Cs2Rb2Mg3Br4Cl6 in Cmce, No. 64, temperature: 300 by Boltzmann equation in PET-MAD, on a structure that the potential relaxed and DFT didn't → avg. phonon linewidth/frequency (300 K, BTE, ML potential) 8.08 %
ScTe in R-3m, No. 166 by r2SCAN+rVV10 → charge-current spin polarization P_j (majority spin positive) 0.00 %, rms Fermi velocity 3.59 10⁵ m/s, min. plasma freq. over all directions 3.11 eV, ρλ 20.0 10⁻¹⁶ Ω m², (ρλ)_min (best transport axis) 19.5 10⁻¹⁶ Ω m², product of bulk resistivity and mean free path along the least favourable axis 20.2 10⁻¹⁶ Ω m²